Simulation summary

Compound	Symmetry	Functional	Remark	Formation energy from the elements [eV/atom]
Ga$_{3}$B$_{5}$N$_{6}$As$_{2}$	Pmm2, orthorhombic	r2SCAN+D3(BJ)	-	-0.06
CrZnO$_{2}$	R$\bar{3}$m, rhombohedral	TM	doubtful: it includes the strain energy of another functional's geometry	-1.49
PbSi$_{4}$	Imm2, orthorhombic	PBEsol	-	0.23
FeTe$_{3}$	P2$_{1}$/m, monoclinic	HSE06	doubtful: it includes the strain energy of another functional's geometry	0.31
C6H4F4Br2P2	P-1	PET-MAD-S 1.6+D3(BJ) (machine-learned potential)	-	-0.45
V$_{2}$Ti$_{3}$Hf$_{2}$N$_{7}$	R3m, rhombohedral	r2SCAN+rVV10	-	-1.75
Ga$_{5}$AgSeS$_{7}$	R3m, rhombohedral	PBEsol	-	-0.55
MgZrNi	P-62m	PBEsol	-	-0.19
WTeO$_{6}$	P4/mmm, tetragonal	PBEsol	-	-1.49
Ta$_{5}$Co$_{4}$Mo	P4/mmm, tetragonal	PET-OMat-S (machine-learned potential)	-	-0.13
Zr$_{2}$TaSb	P4/mmm, tetragonal	r²SCAN	-	-0.39
Ir$_{2}$AuCu$_{21}$	P2/m, monoclinic	PET-OMat-S (machine-learned potential)	-	0.04
La$_{2}$Ni$_{3}$ZnSb$_{4}$	P$\bar{4}$m2, tetragonal	HSE06	doubtful: it includes the strain energy of another functional's geometry	-0.77
Ru$_{5}$CoAl$_{6}$	Cmmm, orthorhombic	PET-OMat-S (machine-learned potential)	-	-0.62
ZrIr2SiGe	I4mm	TM	doubtful: it includes the strain energy of another functional's geometry	-0.80
Ag$_{2}$In$_{3}$Bi	Fmm2, orthorhombic	PBEsol	-	-0.02
LaAlRu$_{2}$O$_{6}$	R3, rhombohedral	r²SCAN	-	-2.18
NaSb$_{3}$O$_{4}$Br$_{2}$	Amm2, orthorhombic	r²SCAN	-	-1.42
Ti$_{2}$Al$_{2}$WRu$_{3}$	P4mm, tetragonal	RPA@r2SCAN	-	-0.48
HgCu$_{5}$	P$\bar{6}$2m, hexagonal	PBEsol	-	0.07
MnIr2Zn	R-3m	r²SCAN	-	-0.35
Ag$_{2}$HgSnSe$_{2}$Te$_{2}$	C2, monoclinic	optPBE-vdW	-	-0.15
Hf5ZrN2	C2	SevenNet-0 (machine-learned potential)	-	-1.01
MgZrNi$_{2}$	P4$_{2}$/mmc, tetragonal	AM05	doubtful: it includes the strain energy of another functional's geometry	-0.20